| Formula | Space group | Theory | Remark | Excess enthalpy over a mechanical mixture of I4/mmm CsFe₂P₂ and I4/mmm CsFe₂Sb₂ [meV/atom] |
|---|---|---|---|---|
| Cs2Fe4SbP3 | Amm2 | HSE06 | doubtful: it includes the strain energy of another functional's geometry | 175.0 |